{"formula": "brownmillerite Sr2In2O5", "xc": "r2SCAN meta-GGA", "conduction-band effective mass [mₑ]": 0.32}
{"formula": "HfSnO4", "sg": "Cmmm", "case": "+1.6% biaxial strain in the (001) plane", "xc": "PBE0@PBE", "calculated min. direct gap [eV]": 4.767}
{"formula": "Fe5TiO8", "sg": "R-3m", "xc": "PET-OMat-S (machine-learned potential)", "remark": "not the ground state", "V/N [Å³/atom]": 11.3}
{"formula": "Hf4ZrCN4", "sg": "Imm2", "case": "-1.6% biaxial strain in the (001) plane", "xc": "r2SCAN meta-GGA", "calculated bandgap [eV]": 0.00}
{"formula": "SnZrSi2O8", "sg": "P3m1", "xc": "MACE-MPA-0+D3(BJ) (machine-learned potential)", "formation energy per atom [eV atom⁻¹]": -2.45}
{"formula": "ordered Ge0.125Si0.875", "sg": "Pm", "xc": "B3PW91", "calculated bandgap [eV]": 1.45}
{"formula": "Hf3CN2", "sg": "P21/m", "case": "+1% biaxial strain in the (001) plane", "xc": "r2SCAN meta-GGA", "mean density of states in a window of roughly ±0.4 eV centred on EF [states/eV per atom]": 0.243, "E_strained − E_unstrained [meV per atom]": 3.862, "mean biaxial stress (tension positive) [GPa]": 5.448}
{"formula": "Mg2Sn2Se3Te3", "sg": "Cm", "xc": "GGA-PBE", "V/N [Å³/atom]": 29.5}
{"formula": "vanadium dioxide(B)", "case": "+4.5% shear strain between [010] and [100]", "xc": "DFT-LDA", "mean density of states in a window of roughly ±0.4 eV centred on EF [states/eV per atom]": 0.462, "spin polarization ratio near the Fermi energy [%]": 77.23, "largest atomic spin magnetic moment [μB]": 1.128}
{"formula": "HfNb2TiO8", "sg": "Pm", "case": "at 8 GPa", "xc": "r2SCAN meta-GGA", "V/N [Å³/atom]": 11.3}
{"formula": "platinum diselenide", "case": "2D form, -1.2% uniaxial strain in its plane, at right angles to a shortest lattice vector", "xc": "GGA-PBEsol", "orientationally averaged effective hole mass (harmonic average) [mₑ]": 2.212, "E_strained − E_unstrained [meV per atom]": 1.240, "in-plane uniaxial stress (+ tensile, − compressive) [N/m]": -0.818}
{"formula": "TaWSe4", "sg": "Pmmn", "case": "-1% uniaxial strain along [001]", "xc": "PBE+D3(BJ)", "V/N [Å³/atom]": 20.4}
{"formula": "LiFeP", "sg": "P4/nmm", "case": "+3% uniaxial strain along [110]", "xc": "GGA-PBEsol", "mean density of states in a window of roughly ±0.2 eV centred on EF [states/eV per atom]": 0.507, "E_strained − E_unstrained [meV per atom]": 6.884, "axial stress under uniaxial loading (tensile positive) [GPa]": 5.522}
{"formula": "lithium oxychloride", "sg": "Pm-3m", "xc": "PBE+D3", "lowest zone-centre optic mode frequency (negative when imaginary) [cm-1]": 151.2}
{"formula": "ZrTiS2Se2", "sg": "P3m1", "xc": "MACE-MPA-0+D3(BJ) (machine-learned potential)", "V/N [Å³/atom]": 21.6}
{"formula": "Al5InTe3Se3", "case": "sheet, +2% biaxial strain in its plane", "xc": "DFT-LDA", "remark": "doubtful", "E_vac − E_VBM [eV]": 5.48}